Calculated properties

- half-Heusler PdSnTi, temperature: 300, doping: 20: r2SCAN with spin-orbit coupling electron conductivity effective mass m*c (n = 10²⁰ cm⁻³, T = 300 K) 1.07 m0, (S²σ)_max for electron doping (CRTA, τ = 10 fs, T = 300 K) 13.4 μW/(cm K²), peak thermoelectric power factor (PF) for electrons along the most favorable axis at 300 K with a constant relaxation time of 10 fs 13.4 μW/(cm K²), hole conductivity effective mass m*c (p = 10²⁰ cm⁻³, T = 300 K) 1.51 m0, power factor S²σ at optimal hole doping at 300 K for a relaxation time of 10 fs 16.5 μW/(cm K²), peak thermoelectric power factor (PF) for holes along the most favourable axis at 300 K with a constant relaxation time of 10 fs 16.5 μW/(cm K²)